Crystal  Space group  Case  Method  Remark  Result
free-standing (110) slab of monoclinic (P21/c) ZrO2 with 8 cation layers  -  surface loading of 3 H2O for every 39 Å² of each face  r²SCAN on r²SCAN+rVV10 geometries  not checked against measurements; sensitive to the arrangement of H  magnitude of the vacuum-level step across the film 0.01 eV
H2_ad → 2 H_ad on Ru(10-15)  -  -  optB88-vdW//rev-vdW-DF2  not checked against measurements  reaction energy at infinite separation of the adsorbed species -0.67 eV
intermediate in the aqueous cleavage of the Si-O bond of Si(C2H5)(OH)2-OSiH3 (a cluster model of a low-k film or a silane's monolayer) by H3PO4  -  3 further explicit waters, etchant at 1 mol/L, associative path; at this point: adduct  B3LYP-D4/C-PCM  -  internuclear distance of the scissile Si–O bond to the leaving group 1.652 Å
C11b MoSi2(110) / 4 atomic planes of bcc Ta(110) / C11b MoSi2(110) junction  -  bottom layer first, near-coincidence cell with 3, 7 and 3 surface unit cells, strain no more than 2.1%, twist angles between neighbouring crystals' close-packed directions θ1 = 6°, θ2 = 6°  RPBE  the same calculation in r2SCAN missed its lab check; an idealized interface  W_adh between Ta and the upper MoSi2 slab 3.84 J m-2
tetragonal (P42/nmc) Hf0.5Zr0.5O2 co-doped with 12.5 at.% Gd and 12.5 at.% Nb (cation basis)  -  stress-free, Hf12Zr12Gd4Nb4O64 SQS supercell, one configuration  r²SCAN+rVV10  this method missed its lab check  average clamped static dielectric constant 36.6; lowest principal low-frequency permittivity at constant strain, electronic plus ionic 22.5; ε2^S (static, ε1^S ≤ ε2^S ≤ ε3^S, principal values) 41.5; ε_max^S (static, largest principal value) 45.7
a-In-Zn-O (cation ratio In:Zn = 1:3)  -  Zn atom (with a share of the trapped electrons; neighbours O at 1.85, 1.89 and 2.04 Å; nearest metal Zn at 2.61 Å; 1.92 Å from the defect) at an O vacancy (charge 0; the missing O was bonded to 1 In and 3 Zn; nearest metals Zn at 1.7 Å, In at 1.9 Å, Zn at 1.9 Å, Zn at 2.2 Å and Zn at 3.0 Å)  LAK on r²SCAN geometries  such values missed their lab check; a learned potential made the glass; it may ionize in a larger cell; the sign means little, as η is near 1  ⁶⁷Zn NMR quadrupolar coupling parameter C_Q 38.3 MHz; EFG tensor asymmetry 0.99
Mo(CH3NCH2)(N(CH3)2) adsorbed on Si-terminated tetragonal MoSi2(112)  -  -  RPBE//rev-vdW-DF2  the same calculation in rev-vdW-DF2 missed its lab check  formation energy relative to Mo(s), CH4(g), NH3(g) and H2(g) 4.01 eV
bare monoclinic HfO2(001)  -  ordered monolayer of the thiol C10H5F17S (R-SH → RS* + H*, R = 1H,1H,2H,2H-perfluorodecyl, H* on a surface anion), 2.53 molecules per nm², 2 per cell  BEEF-vdW on rev-vdW-DF2 geometries  this kind of calculation missed its lab check; such changes were mostly too negative  coating-induced work function change Δφ from the vacuum level shift under flat-band conditions 0.09 eV
HfO2/SiO2 on Si(001) (model 2)  -  O atom (bonded to 3 Hf at 1.98 to 2.10 Å; 1.7 Å into the amorphous HfO2 from the SiO2/HfO2 interface nearest the channel's lower face) in a stack  PBEsol ΔSCF on HSE06 geometries  atoms' shifts narrowly missed their lab check; one small model of the interface; includes this model's interface dipole  shift in oxygen 1s binding energy from the average for atoms inside the amorphous SiO2 layer atop the channel -1.78 eV; initial-state term of the O 1s XPS chemical shift, measured from the mean peak position within the amorphous SiO2 layer on the upper channel surface -0.75 eV; final-state shift ΔE_final(O 1s) from the mean line inside the a-SiO2 on the upper channel surface -1.03 eV
clean Ru(0001) vs. methylated amorphous SiO2 as a proxy for SiOCH, with Si-CH3 and OH densities of 2.8 and 1.4 nm⁻²  -  initial uptake of tricarbonyl(2,3-dimethylbutadiene)ruthenium after the inhibitor butanal (100 Pa; a full layer wherever it stays), precursor supplied at 10 Pa  transition-state theory on optB88-vdW//r²SCAN+rVV10 (no better than guessing on published processes)  r2SCAN+rVV10 missed its lab check on sticking probabilities; first steps on ideal surfaces, not a film's selectivity; one patch of a glass that a learned potential made; the slab may have a lower form; this approach missed its lab check on selectivity; uptake on Ru(0001) may be too high; uptake on SiOCH may be too low  log10 of the uptake rate ratio of Ru(0001) to SiOCH at 150 °C -3.2
TiSi2  Fddd, orthorhombic  O bound to the Si vacancy, O uptake from H2O with H2 evolution, at a site bordered by 1 Si and 2 Ti, counting the cost of creating the vacancy by moving one Si to its elemental phase  r2SCAN  not checked against measurements  solution energy E_sol excluding zero-point energy 1.89 eV; ZPE-corrected solution energy 1.67 eV
SiH3F* → SiH2F* + H* on the Si-terminated CoSi2(111) surface  -  -  harmonic transition-state theory on optB88-vdW//rev-vdW-DF2  the same calculation in rev-vdW-DF2 missed its lab check on barriers  log10(kf/s⁻¹) at 200 °C 6.1; log10(kf/s⁻¹) at 300 °C 7.0; log10(kf/s⁻¹) at 400 °C 7.7; log10 kb (s⁻¹ per site, unit coverages) at 300 °C 0.9; log10 of the probability of reaction per surface impingement from the gas at 300 °C -5.3
gaseous Ta(C2H5)I4  -  -  ωB97X-D3(BJ)  -  dipole moment μ 1.39 D
3C-SiC  F-43m, cubic  As interstitial defect (As(i))  DD-RSH-CAM  a lower state may be missing; a less sure level; the guest may have taken a host atom's site; this method missed its lab check on levels  PL FWHM (300 K, hole capture, initial charge +1) 0.53 eV
β-Si3N4(0001) covered with NH2 (6.0 nm⁻²) and NH (6.0 nm⁻²)  -  band of the rock of CH3 bonded to Si (the highest in wavenumber of 3 such; 2 modes per cell) at the reacting site after the step N-H* + SiMe2(NMe2)2 → N-SiMe2(NMe2)* + HNMe2, in-plane cell area of 1.5 nm²  rev-vdW-DF2  such values missed their lab check in r2SCAN+rVV10; the product may have lower forms  intensity-weighted ⟨ν̃_harm⟩ 827 cm⁻¹
Lu-substituted wurtzite AlN (33.3% cation-site substitution)  -  (0001) film, -2% biaxial strain, one Al32Lu16N48 SQS  LDA  not checked against measurements  static relative permittivity εr normal to c at constant strain 9.51; ε33^S (static) 11.54
gas-phase reaction Pt(CO)3 → Pt(CO)2 + CO  -  -  ωB97M(2)//PBE0-D3(BJ)  not checked against measurements  DH_298 (bond dissociation enthalpy) 87.2 kJ/mol
Si–Si bond rupture in aqueous medium with F⁻ as the etching species (silicon represented by the cluster SiH2(SiH3)–SiH3)  -  1 further explicit water, etchant at 1 mol/L, associative path  ωB97M-V/C-PCM//B3LYP-D4  this method missed its lab check; no saddle was found, so a constrained structure stands in for it; with so few waters the separated reactants lie too high, so the etchant seems too reactive  Gibbs free energy of TS3 (Si-O bond formation) relative to the separated reactants at 25 °C 55.0 kJ/mol
metathesis reaction ZrCl4 + Zn(C2H5)2 → Zr(C2H5)Cl3 + Zn(C2H5)Cl in the gas phase  -  -  ωB97M-V//ωB97X-D3(BJ)  -  Eckart tunnelling correction κ for the highest-energy TS at 100 °C 1; Eckart tunnelling correction κ for the highest-energy TS at 200 °C 1; Eckart tunnelling correction κ for the highest-energy TS at 300 °C 1; Eckart tunnelling correction κ for the highest-energy TS at 400 °C 1
polar orthorhombic ZrO2 (space group 29) with cation-site Sr at 3.12% and compensating O vacancies on 1.56% of the O sublattice  -  epitaxially strained to the (001) plane of the polar phase at +1% biaxial strain, in its own lowest-energy orientation, single Zr31SrO63 SQS  PBEsol  not checked against measurements  shortest lattice parameter of the pseudocubic cell 5.032 Å; intermediate edge length of the pseudocubic cell 5.106 Å; longest pseudocubic axis 5.319 Å
In-doped wurtzite AlN with In on 8.33% of cation sites, filling adjacent (0001) planes one after another  -  Al44In4N48 supercell, zero stress, monodomain  PBEsol  the same calculation in r2SCAN+rVV10 missed its lab check  d33 5.8 pm/V; d31 -2.5 pm/V; d15 -3.6 pm/V; d33,f piezo coefficient of a clamped thin film (c-axis direction) 4.25 pm/V
F-terminated α-quartz SiO2(0001) (9.7 F/nm²)  -  etch step (*O)2SiF2 + CF4(g) → (*O)SiF3 + *OCF3 (CF4 breaking the Si-O back bond), simulation cell of 1.44 nm²  transition-state theory on HSE06-D3(BJ)//r²SCAN+rVV10  r2SCAN+rVV10 missed its lab check on barriers  log₁₀ of the barrier-crossing rate (s⁻¹ per free site) from the gas phase at 25 °C and 1 Torr -68.6; log₁₀ of the barrier-crossing rate (s⁻¹ per free site) from the gas phase at 250 °C and 1 Torr -38.7; log₁₀ of the barrier-crossing rate (s⁻¹ per free site) from the gas phase at 600 °C and 1 Torr -22.6; log base 10 of the per-second reaction rate constant of the adsorbed species at 25 °C -60.1
gas-phase reaction TiCp(OMe)3 + H2O → Ti(OH)(OMe)3 + CpH  -  -  transition-state theory on ωB97M(2)//PBE0-D3(BJ)  not checked against measurements; the barrier from the reactants' complex may be much higher  decadic logarithm of the rate per molecule (s⁻¹) at T = 200 °C with 100 Pa of the co-reactant -7.9; decadic logarithm of the rate per molecule (s⁻¹) at T = 300 °C with 100 Pa of the co-reactant -6.1; decadic logarithm of the rate per molecule (s⁻¹) at T = 400 °C with 100 Pa of the co-reactant -4.8
the gas-phase dissociative electron attachment e⁻ + SeEtCl → SeCl + C2H5⁻  -  -  PBE0-D3(BJ)//ωB97X-D3(BJ)  not checked against measurements  thermochemical threshold at 0 K 2.93 eV
polar orthorhombic HfO2 (space group 29) with cation-site In at 6.25% and compensating O vacancies on 1.56% of the O sublattice  -  (111) film, 0% biaxial strain, one Hf30In2O63 SQS  LDA  not checked against measurements  average clamped static dielectric constant 20.8; low-frequency dielectric constant along the growth direction at constant strain 20.7; average high-frequency dielectric constant ε∞ 5.12; long-axis (a) static dielectric constant, strain-clamped 18.7; static dielectric constant along b at fixed strain 22.6; clamped static relative permittivity along the polar axis c 21.3
bcc W grain boundary (Σ13, symmetric tilt, plane (320), rotation axis [001])  -  -  r2SCAN  not checked against measurements  ideal work of separation 5.23 J m-2
bare a-Al2O3  -  RuO4 adsorbed, A = 1.11 nm² per cell  optB88-vdW//r²SCAN+rVV10  not checked against measurements; one patch of a glass that a learned potential made  molecular ΔE_ads (negative for binding) -1.45 eV
rhombohedral YOF  R-3m, rhombohedral  As interstitial defect (As(i))  G0W0@r²SCAN + r²SCAN relaxation energies  a lower state may be missing; the host's gap may be too narrow; not converged with the cell's size; not checked against measurements  (-/+) CTL above the VBM 4.24 eV
(100) face of bare copper  -  ordered monolayer of the alkyne C20H38 (R-C≡CH → RCC* + ½ H2, R = octadecyl), areal density 5.26 nm⁻², 2-molecule supercell  rev-vdW-DF2  -  n(gauche) for the tail bonds 0 per cell; average number of bonds to the surface 5.5 per molecule; average C–Cu bond length (molecule–surface) 2.11 Å
asymmetric 40.5° grain boundary (5 -14 3)/(-5 -13 6) (Σ23) in CsCl-type IrAl  -  -  r2SCAN  not checked against measurements  grain boundary energy (γgb) 1.55 J m-2
Si(111), with one H on each top Si atom  -  etch step (*Si)GeH2(OH) → *SiH + GeH(OH)(g) (GeH(OH) leaving), 1.15 nm² cell  r²SCAN+rVV10  its k-points omit Γ, so the gap may be too wide  vacuum-aligned lowest unoccupied level of the product slab, free of gaseous products -3.62 eV
gas-phase reaction Rh(OAc)3 + H2 → RhH(OAc)2 + AcOH  -  -  transition-state theory on r²SCAN-D4//PBE0-D3(BJ)  not checked against measurements; oxidative addition wasn't searched  decadic logarithm of the rate per molecule (s⁻¹) at T = 200 °C with 100 Pa of the co-reactant -3.1; decadic logarithm of the rate per molecule (s⁻¹) at T = 300 °C with 100 Pa of the co-reactant -1.7; decadic logarithm of the rate per molecule (s⁻¹) at T = 400 °C with 100 Pa of the co-reactant -0.7